First-principles data

According to HSE06 on r2SCAN geometries, an O atom (bonded to 2 In and 2 Ga; 2.70 Å from the defect) at an O vacancy (charge 0; the missing O was bonded to 2 In and 1 Ga; nearest metals Ga at 1.6 Å, In at 1.8 Å, In at 2.5 Å, In at 3.3 Å and In at 3.5 Å) in non-crystalline In–Ga–Zn oxide with [In]:[Ga]:[Zn] = 4:1:1 (remark: such values missed their lab check; a learned potential made the glass) has a ¹⁷O quadrupolar coupling constant C_Q of -1.74 MHz.
According to HSE06 on r2SCAN geometries, an O atom (bonded to 2 In and 1 Zn; 3.98 Å from the defect) at interstitial H (charge +1; as a hydroxyl; nearest metals Zn at 2.4 Å, Ga at 2.5 Å, Zn at 2.5 Å, In at 2.9 Å and In at 3.1 Å) in amorphous In-Ga-Zn oxide (In:Ga:Zn = 3:2:1) (remark: such values missed their lab check; a learned potential made the glass) has a ¹⁷O quadrupolar coupling constant C_Q of 4.61 MHz.
According to harmonic transition-state theory on r2SCAN+rVV10//rev-vdW-DF2, the reaction MoO2Cl2* → MoO2Cl* + Cl* on Si-terminated tetragonal MoSi2(112) precovered with 5.6 I per nm² (1.24 nm² cell) (remark: the same calculation in rev-vdW-DF2 missed its lab check on clean surfaces' barriers; the surface itself rearranges; the layer rearranges into a higher form than its reference, and a lower one may exist; the search may have missed a lower arrangement of the layer; only an estimate, as no saddle converged; may be too fast, as any rise to the separated fragments isn't counted; further bonds break past the saddle) has a log10(k_f/s⁻¹) at 200 °C of 7.0, a log10(k_f/s⁻¹) at 300 °C of 8.1, a log10(k_f/s⁻¹) at 400 °C of 8.8 and a log10 of the reactive sticking probability at 300 °C, assuming no blocking by the layer of 0.0.
According to HSE06, a defect pair of substitutional Li on the Ga site and substitutional Fe on the Ga site in GaN (gallium nitride) (charge +1, spin 3, about Cs symmetry, nucleus: Fe with 4 N at 1.84 to 1.95 Å, part of the defect and with the most spin) (remark: may be spin-contaminated) has a net spin within the atom's Voronoi cell of 3.778 electrons, a net s-electron spin within the atom's projector augmented-wave sphere of 0.018 electrons, a spin-up minus spin-down p occupation in the atom's PAW sphere of 0.067 electrons and a N_d↑ − N_d↓ in the atom's PAW sphere of 3.610 electrons.
According to rev-vdW-DF2, the band of the symmetric Si-C stretch of CH3 bonded to Si and W (one mode per cell) at the reacting site after the step SiMe3(NMe2) → SiMe3* + NMe2* on clean (110) surface of tungsten (computational cell 1.1 nm² in area) (remark: the product may have lower forms) has an average bond length for the stretching mode of 1.928 Å.
At the RPBE on r2SCAN geometries level, the recoil ejection of Br from the surface of reconstructed amorphous InGaZnO4 with OH, then OH replaced by Br at 1.7 per nm² (Br atom 0.85 Å below the topmost atom, with 1 Br-Ga bond to the surface, recoil along the outward surface normal, 1.16 nm² cell, 0 K) (remark: not checked against measurements; a learned potential made the glass) shows a vertical dissociation energy for removing a neutral bromine atom at fixed geometry of 3.42 eV.
According to RPBE//r2SCAN+rVV10, the etch step (*Si)2(*SiF)SiF → the surface without it + SiF2(g) (SiF2 leaving, with its neighbour's F; biaxially strained by -2%) on (2×1) Si(100) with one fluorine atom chemisorbed on each atom of the surface dimers (simulation box with 1.14 nm² in-plane area) (remark: r2SCAN+rVV10 missed its lab check on barriers; for the first to leave a perfect terrace; the products lie above the transition state; the saddle covers only part of the step) has an E_a of 1.98 eV and an effective barrier (largest energy rise from an earlier to a later state along the pathway, including desorption) of 3.27 eV.
At the PBE0-D3(BJ)//ωB97X-D3(BJ) level, the gas-phase reaction Hf(CH3)2Cp2 + Si(CH3)(OSiH3)3 → Hf(CH3)3Cp + Si(OSiH3)3(cyclo[CHCHCHCHCH]) (second reactant: a molecular model of a methyl; surface modeled: a low-k organosilicate) (remark: not checked against measurements; DFT didn't confirm the whole path; part of the path wasn't followed, so the barrier may be higher) shows a relative enthalpy ΔH of the singlet TS at 298 K (separated reactants as zero) of 256.0 kJ/mol.
According to TASK on r2SCAN geometries, Zn2SnO4 (P4122) with In on 3.12% of the Zn sites (7.7×10²⁰ cm⁻³) (periodic array of neutral dopants, site beside 6 O, at the undoped r2SCAN lattice, site symmetry 2, no spin-orbit coupling) (remark: not checked against measurements; another form is close in energy, and other methods may prefer it) has an E_F relative to the CB edge of 0.888 eV.
At the transition-state theory on RPBE//r2SCAN+rVV10 level, the etch step NF3(g) → F (on 1 Ga) + NF2 (on 1 As) (NF3 breaking its N-F bond) on unpassivated GaAs(110) surface (simulation box with 1.35 nm² in-plane area) (remark: not checked against measurements) shows a log10 of the reaction rate per free site in s⁻¹ from the gas phase at 1 Torr and 25 °C of -5.5, a log10 of the reaction rate per free site in s⁻¹ from the gas phase at 1 Torr and 250 °C of -2.1 and a log10 of the reaction rate per free site in s⁻¹ from the gas phase at 1 Torr and 600 °C of -0.1.
At the r2SCAN+rVV10 level, the ligand transfer F* + AlCl2(CH3) → Cl* + AlFCl(CH3), which hands Cl to a top Hf atom (originally bonded to 6 F) on amorphous HfF4 (1.39 nm² cell) (remark: one site of one small amorphous model) shows a bond length of the newly formed Cl–Hf bond in the product state of 2.32 Å.
At the transition-state theory on HSE06-D3(BJ)//r2SCAN+rVV10 level, the etch step (*Ge)2(*GeH)GeF + HF(g) + H2O(g) → (*Ge)2GeF2 + *GeH2 + H2O(g) (HF breaking the Ge-Ge dimer bond, with H2O as the proton's relay) on (2×1) Ge(100) with one hydrogen atom chemisorbed on each atom of the surface dimers (simulation box with 1.28 nm² in-plane area) (remark: r2SCAN+rVV10 missed its lab check on barriers) shows a common logarithm of the rate coefficient in s⁻¹ for crossing the barrier from the adsorbed state at 25 °C of -11.3, a common logarithm of the rate coefficient in s⁻¹ for crossing the barrier from the adsorbed state at 250 °C of -1.3 and a common logarithm of the rate coefficient in s⁻¹ for crossing the barrier from the adsorbed state at 600 °C of 4.1.
At the DD-r2SCAN level, a defect pair of a N interstitial and substitutional Sn on the Hf site in monoclinic hafnium oxide (most stable geometry for each charge state) (remark: not checked against measurements) shows a relaxation volume in charge state 0 of 1.2 Å3.
According to PBEsol on r2SCAN geometries, Cd on Ti's site in TiTaN2 (I41/amd) (an ordered alloy) (remark: not checked against measurements) has a Cd impurity formation energy, referenced to bulk Cd and bulk Ti of 5.70 eV.
At the ωB97M-V/C-PCM//B3LYP-D4 level, Si-C scission of Si(OH)3-CF3 by HF2⁻ in water, modelling a low-k film before or after plasma exposure (microsolvated by 3 extra waters, 1 mol/L etchant, associative route) (remark: this method missed its lab check; the change with temperature is unreliable) shows a log10 k (Eyring, per bond, k in s⁻¹, 80 °C, 1 M etchant) of 3.6.
According to PBEsol on r2SCAN geometries, K substituted at the Ta position in non-crystalline TaC (mean value over the sites sampled) (remark: not checked against measurements; a learned potential made the glass; some hops differ from the host atom's; sites were chosen for an easy hop of the host's atom) has a defect-pair binding energy with a neighbouring V_Ta (positive: attractive, negative: repulsive) of 1.57 eV.
At the TASK on r2SCAN geometries level, CdSe:Ga (wurtzite, P6₃mc) with Ga replacing 2.78% of the Cd atoms (4.9×10²⁰ cm⁻³) (non-SOC calculation, ordered array of charge-neutral dopants, undoped r2SCAN+rVV10 cell parameters) (remark: not checked against measurements) shows a valence-band shift ΔE_v relative to the undoped crystal, aligned at the host cores of -0.034 eV, a spectral weight retained by the valence band edge of 96 %, a Ga character at the top of the valence band of 0.1 %, a dopant-induced CB edge shift (host-core reference) of -0.163 eV, a Bloch character retained by the conduction band edge of 92 % and a proportion of the CBM wavefunction residing on Ga of 6.7 %.
At the rev-vdW-DF2 level, the band of the bend of OH bonded to two Al (the 4th highest in wavenumber of 4 such; one mode per cell) at the reacting site before the step Ru(chd)(CO)3 → Ru(chd)(CO)2* + CO (chd = 1,3-cyclohexadiene) on hydroxylated α-Al2O3(0001) (15.3 bridging OH/nm²) (computational cell 1.4 nm² in area) (remark: such values missed their lab check in r2SCAN+rVV10; less sure, as it couples to atoms that were held) shows a harmonic frequency of 749 cm⁻¹.
According to r2SCAN on r2SCAN+rVV10 geometries, a C atom (in C7H6O; bonded to 3 C) of reacted benzaldehyde (turned into C8H9O (with CH3 from the slab, on Si)) on a-SiO2 terminated by OSi(CH3)3 (2.1 nm⁻²) and OH (2.1 nm⁻²) (areal coverage of 0.69 per square nanometer) (remark: one small patch, and a learned potential made the glass; the surface is metastable, as it has a lower form; other products may be lower) has a ground-state QTAIM charge of C of -0.06 e, a Bader charge on core-ionised C, counting the hole's positive charge of -1.23 e and a Bader electron gain ΔN of the adsorbate in response to core ionization (overestimates the transferred charge) of 0.19.
At the r2SCAN level, an O atom (bonded to 2 In and 2 Zn; 3.81 Å from the defect) at an O vacancy holding one H (charge +1; as H on metal; the missing O was bonded to 1 In and 3 Zn; nearest metals Zn at 2.1 Å, Zn at 2.2 Å, Zn at 2.4 Å, In at 2.4 Å and Zn at 3.1 Å) in amorphous In-Zn mixed oxide with a molar In-to-Zn ratio of 1:5 (remark: not checked against measurements; a learned potential made the glass; without the cell's charged background, about 0.2 eV higher per unit of positive charge; with the core hole its sign may differ) shows an initial-state ΔBE(O 1s) vs. the O mean in the defect-free film of 0.39 eV and an initial-state O 1s core-level shift (CLS) from the same atom's binding energy in the pristine structure of 0.17 eV.
At the PBEsol level, the band of the skeletal bend at CH bonded to two C and Pt (mixed with the skeletal bend at C bonded to three C; the higher in wavenumber of 2 such; one mode per cell) at the reacting site after the step Pt(MeCp)Me3 → Pt(MeCp)Me2* + Me* on clean (111) surface of iridium (computational cell 1.0 nm² in area) (remark: not checked against measurements; other bonds also changed, which the equation doesn't show; the product may have lower forms) shows a surface-normal component of the infrared intensity per cell of 2.0 km/mol.
According to HSE06, W on Al's site in wurtzite AlN (P63mc) (charge +2, spin 1/2, about Cs symmetry, nucleus: Al with 4 N at 1.85 to 1.94 Å, 3.21 Å from the atom with the most spin, mean of 2 alike) has a quadrupole coupling constant C_Q(²⁷Al) of 7.59 MHz, an asymmetry parameter η of 0.51, a net spin within the atom's Voronoi cell of 0.009 electrons, a net s-electron spin within the atom's projector augmented-wave sphere of 0.003 electrons, a spin-up minus spin-down p occupation in the atom's PAW sphere of 0.005 electrons and a N_d↑ − N_d↓ in the atom's PAW sphere of 0.001 electrons.
At the HSE06 at r2SCAN's lattice level, a defect pair of substitutional W on the In site and substitutional Al on the In site in bixbyite indium oxide (charge +3, C1 symmetry, local vibrational mode: the only one found about its light atoms, mainly a stretch of O-Al) (remark: its lab check passed, but had no case like this) shows a harmonic vibrational frequency of 666 cm⁻¹.
At the rev-vdW-DF2 level, the reaction Ti(CH3CH(CH2)O)(CH3CH(CH3)O)* → Ti(CH3CH(CH3)O)* + CH3CH(CH2)O* on Si/Ti-terminated Ti5Si3(0001) (remark: the program warned about an electronic state) shows a d(Ti–O) at the transition state for the bond being cleaved of 3.79 Å, a ν_imag of the transition state (magnitude, slab frozen) of 109 cm⁻¹, a total net Bader charge of the adsorbed species in the TS geometry of -0.69 e and a ΔZPE‡ (forward) of -0.02 eV.